Q: What does ωB97M-V//ωB97X-D3(BJ) give for the gas-phase ion-pair formation e⁻ + Mo(cod) → Mo⁻ + cod⁺ + e⁻ (cod: 1,5-cyclooctadiene) (remark: not checked against measurements)?
A: The thermochemical threshold energy at 0 K is 9.48 eV.

Q: What does B2GP-PLYP-D3(BJ)//ωB97X-D3(BJ) give for dissociative electron capture by CH2NH2 in the gas phase giving NH2 + CH2⁻ (parent molecule: aminomethyl radical) (remark: not checked against measurements)?
A: The thermochemical threshold energy at 0 K is 3.75 eV.

Q: What does r2SCAN-D4//ωB97X-D3(BJ) give for the gas-phase dissociative electron attachment e⁻ + TiCp(NH2)2 → Ti(NH2)2 + Cp⁻ (remark: not checked against measurements)?
A: The thermochemical threshold energy at 0 K is 2.41 eV.

Q: What does r2SCAN-D4//ωB97X-D3(BJ) give for electron-impact dissociative attachment of MoOF3 gas forming MoOF2 and F⁻ (remark: not checked against measurements)?
A: The thermochemical threshold energy at 0 K is 1.56 eV.

Q: What does CCSD(T)//ωB97X-D3(BJ) give for electron-impact ion-pair formation from gas-phase PO(OH) yielding PO⁺ and OH⁻ (remark: not checked against measurements)?
A: The thermochemical threshold energy at 0 K is 11.30 eV.

Task: estimate the ωB97M-V//ωB97X-D3(BJ) result for the gas-phase ion-pair formation e⁻ + TaEtCl3 → TaCl3⁻ + C2H5⁺ + e⁻ (remark: not checked against measurements; a ground state's spin is unsure).
Answer: thermochemical threshold energy at 0 K 9.37 eV

Task: estimate the B2GP-PLYP-D3(BJ)//ωB97X-D3(BJ) result for the gas-phase dissociative ionization e⁻ + TeMe(SMe) → Te(SMe)⁺ + CH3 + 2 e⁻ (remark: not checked against measurements; a ground state's spin is unsure).
Answer: thermochemical threshold energy at 0 K 10.20 eV

Task: estimate the CCSD(T)//ωB97X-D3(BJ) result for the dissociative attachment process e + ScH2(OH) → H + ScH(OH)⁻ in the gas phase (remark: not checked against measurements; spin-contaminated).
Answer: thermochemical threshold energy at 0 K 2.39 eV

Task: estimate the r2SCAN-D4//ωB97X-D3(BJ) result for the gas-phase ion-pair formation e⁻ + SiMe(SH) → SiMe⁺ + SH⁻ + e⁻ (remark: not checked against measurements).
Answer: thermochemical threshold energy at 0 K 8.72 eV

Q: What does B2GP-PLYP-D3(BJ)//ωB97X-D3(BJ) give for the gas-phase dissociative electron attachment e⁻ + Si(nPr)(OMe) → Si(nPr)⁻ + OCH3 (remark: not checked against measurements)?
A: The thermochemical threshold energy at 0 K is 3.86 eV.

Task: estimate the PBE0-D3(BJ)//ωB97X-D3(BJ) result for the dissociative attachment process e + InCl2(PH3) → Cl + InCl(PH3)⁻ in the gas phase (remark: not checked against measurements).
Answer: thermochemical threshold energy at 0 K 1.75 eV

Task: estimate the B2GP-PLYP-D3(BJ)//ωB97X-D3(BJ) result for electron-impact dissociative attachment of GaHCl gas forming GaH and Cl⁻ (remark: not checked against measurements).
Answer: thermochemical threshold energy at 0 K -0.58 eV